Calculated properties

[PET-MAD-S 1.6 (machine-learned potential)] Zr3NbN4 (space group Pm-3m, cubic) (remark: doubtful: the cell and its end members may not have kept one structure): alloy formation enthalpy from the Fm-3m parent compounds ZrN and NbN = 23.83 meV atom⁻¹
[r²SCAN] ZrNbN2 (space group P4/mmm) (remark: doubtful: the cell and its end members may not have kept one structure): alloy formation enthalpy from the Fm-3m parent compounds ZrN and NbN = 17.33 meV atom⁻¹